ilmenite-type ZnSnO3 (R-3), -3% uniaxial strain along [0001], other dimensions held / mBJ / electron effective mass 0.31 m0
AlZnNi<sub>4</sub>Ti<sub>2</sub> (P-3m1, #164), ε_[1-100] = -2.4%, uniaxial / optB86b-vdW / mean density of states in a window of roughly ±0.2 eV centred on E<sub>F</sub> 0.789 states/eV per atom
MnBeS<sub>2</sub> (I-42d, #122) / WC / computed E<sub>gap</sub> 1.67 eV
CoRu<sub>3</sub>Sc<sub>2</sub> (R-3m, #166), +2% uniaxial deformation along [0001], cell otherwise fixed / DFT-HSE06 / mean density of states in a window of roughly ±0.2 eV centred on E<sub>F</sub> 0.424 states/eV per atom / spin polarisation near the Fermi level -22.09 % / largest local magnetic moment (spin contribution) 1.884 Bohr magnetons
Pd<sub>6</sub>Ta<sub>7</sub> (R-3m, #166) / optB88-vdW / mean density of states in a window of roughly ±0.4 eV centred on E<sub>F</sub> 0.896 states/eV per atom
Bi<sub>3</sub>SbSeTe<sub>5</sub> (R3m, #160) / TPSSh / computed minimum direct energy gap 0.798 eV
TiWS<sub>4</sub> (P-6m2, #187) / r2SCAN+D3(BJ) / E<sub>form</sub> -1.18 eV/atom
Bi<sub>3</sub>ScSb<sub>2</sub>S<sub>9</sub> (P3m1, #156) / MACE-MPA-0+D3(BJ) (machine-learned potential) / B<sub>0</sub> 36 GPa